First-principles data

r2SCAN meta-GGA gives hafnium at the Σ5 (210)[001] symmetric tilt grain boundary in fcc copper (most stable site, one solute atom per 0.86 nm²) a shortest Hf-Cu distance from the solute of 2.58 Å, a Bader charge of the Hf solute of 1.68 e and a Voronoi cell volume of the Hf solute of 14.7 Å^3.